With r2SCAN, we obtain for the (021) surface of orthorhombic Fe$_3$Ni (Cmmm) a surface energy γ of 2.57 J/m2. Calculations on the (411) surface of tetragonal VMo$_4$Si$_3$ (I4/mcm) with r2SCAN yield a surface energy γ of 2.65 J/m2.